At the rev-vdW-DF2 level, adsorbed Al(CH3)3F on Al/Ir-terminated IrAl(110) shows a closest Al(ads)–Ir(surf) contact of 2.56 Å, a shortest adsorbate-surface Al-Al bond length of 2.79 Å, a closest C(ads)–Ir(surf) contact of 2.23 Å, a closest F(ads)–Al(surf) contact of 1.92 Å, a longest intra-adsorbate Al-C bond length of 2.52 Å and an intra-adsorbate Al–F bond length of 1.83 Å.